DFT results

Formula & Symmetry & System & experimental value & Theory & Remark & Result \\
\hline
cubic CaZrIrAl & F$\bar{4}$3m, cubic & - & - & HSE06 & doubtful & directionally averaged hole effective mass (harmonic mean) 0.668 m0 \\
monoclinic Zr$_{3}$In$_{2}$S$_{6}$ & C2/m, monoclinic & - & - & AM05 & - & theoretical band gap 0.00 eV \\
orthorhombic Mo$_{2}$Ir$_{3}$Au$_{3}$ & Pmmn, orthorhombic & - & - & PBEsol & - & mean atomic volume 15.4 Å³/atom \\
tetragonal Ca$_{2}$CrO$_{3}$Br & P4/nmm, tetragonal & - & - & LDA+U & not the ground state & largest local spin magnetic moment μ$_{spin}$ 2.808 μ_B \\
Pd5AuSb & P4/mmm & - & - & PET-MAD-S 1.6 (machine-learned potential) & - & C44 61.94 GPa; Poisson's ratio ν$_{H}$ in the Hill approximation 0.356; longitudinal acoustic velocity (polycrystalline average) 4.171 km s⁻¹; polycrystalline shear wave velocity 1.970 km s⁻¹; elastic Debye temperature θ$_{D}$ 256.3 K \\
rhombohedral Sn$_{3}$PtS$_{7}$Te & R3m, rhombohedral & - & - & vdW-DF-C09 & doubtful & electron effective mass m* 0.72 m0 \\
rhombohedral Ti$_{2}$Mo$_{5}$ & R$\bar{3}$m, rhombohedral & - & - & r2SCAN & - & unit-cell parameter a 4.443 angstrom; c-axis length 19.25 angstrom; ρ$_{calc}$ 8.713 g/cm3; average distance from each atom to its closest neighbor 2.682 angstrom \\
MgMnCu4Zn2 & P4/mmm & +3% biaxial strain in the (100) plane, other dimensions held & - & r2SCAN & - & average distance from each atom to its closest neighbor 2.589 angstrom; shortest Mn–neighbor distance in the first coordination shell 2.579 angstrom; longest Mn bond length in the first coordination shell 2.614 angstrom \\
trigonal Cd$_{2}$Hg$_{2}$Se$_{3}$Te & P3m1, trigonal & - & - & Stillinger-Weber (force field) & - & lowest zone-center optical phonon frequency (negative if imaginary) 34.93 cm^-1 \\
Cu2NiO2 & C2/c & spins up-down-up-down & - & PBEsol+SOC & - & net magnetic moment μ 0.00 μB/atom \\
cubic SnTe & - & +0.5% uniaxial strain parallel to [111] & unstrained SnTe (rock salt, Fm-3m): refractive index = 6.5 (300 K) & vdW-DF-cx & - & reflectance at 589 nm 72.65 %; index of refraction at 589 nm 3.290; extinction coefficient k at 589 nm 5.451; index of refraction at 193 nm 1.505; extinction coefficient k at 193 nm 2.073 \\
CeAu6Si2 (cerium gold silicide) & P4/mmm & - & - & SevenNet-l3i5 (machine-learned potential) & - & mean atomic volume 18.7 Å³/atom \\
Mn6CN2 & P-31m & at 10 GPa & - & HSE06 & - & average DOS within approximately ±0.2 eV of the Fermi level 0.348 states/eV per atom; DOS spin polarization near E$_{F}$ -42.30 %; largest local spin magnetic moment μ$_{spin}$ 3.247 μ_B \\
orthorhombic Tl$_{2}$PdF$_{3}$Br & Amm2, orthorhombic & applied [001]–[100] shear of +4.5% & - & GLLB-SC & doubtful: the differences between the cells may be largely numerical noise or rounding & electron effective mass m* 1.47 m0 \\
Ca4Ni4Al & C2/m & +1.5% biaxial strain in the (010) plane, other dimensions held & - & HISS & - & theoretical band gap 0.00 eV \\
monoclinic FeAg$_{2}$CuO$_{4}$ & P2/m, monoclinic & - & - & r2SCAN & - & mean atomic volume 11.8 Å³/atom \\